DFT results

ordered Hf0.5Ti0.5C (C2/m) by r2SCAN => min. C–1NN distance 2.192 Å, maximum distance from C to its first-shell neighbors 2.306 Å
gold gallium antimonide (Au2GaSb) (Pmn2_1) by PBEsol => volume per atom 19.9 Å³ per atom